[rev-vdW-DF2] coherently strained V on Fe(100) (remark: the same calculation in r2SCAN+rVV10 missed its lab check on wetting): layer 1 addition energy per atom, relative to the equilibrium bulk metal (negative: wets) = -0.09 eV, energy cost per atom of growing monolayer 2 from strain-free bulk metal = -0.05 eV, energy cost per atom of growing monolayer 3 from strain-free bulk metal = -0.05 eV, change in surface energy on adding the first monolayer, relative to the bulk metal = -0.18 J m-2, energy per atom for the first ML to go subsurface, under the outermost substrate layer = -0.22 eV
[CCSD(T)//ωB97X-D3(BJ)] gaseous OiPr, name: isopropoxyl radical (remark: not checked against measurements): vertical ionization potential = 10.14 eV, first adiabatic ionization energy (cation relaxes to a rearranged structure) = 5.66 eV, vertical electron affinity EA_v = 1.60 eV, negative-ion vertical detachment energy = 1.96 eV